| Compound | System | Theory | Remark | Smallest-magnitude principal value of the ¹⁷⁷Hf hyperfine tensor [MHz] | Hafnium-177 hyperfine interaction tensor eigenvalue with the middle absolute value [MHz] | Largest-magnitude principal value of the ¹⁷⁷Hf hyperfine tensor [MHz] |
|---|---|---|---|---|---|---|
| m-HfO2 | lithium at an interstitial site (Li_{i}), charge 0, spin 1/2, about C1 symmetry, nucleus: Hf with 7 O at 2.07 to 2.25 Å, 3.22 Å from the atom with the most spin | HSE06 | hardly checked against measurements for such a metal; this charge is never the stable one; the orbital term is left out, and may be large; the isotropic part lacks core polarization | -6.56 | -22.1 | -24.8 |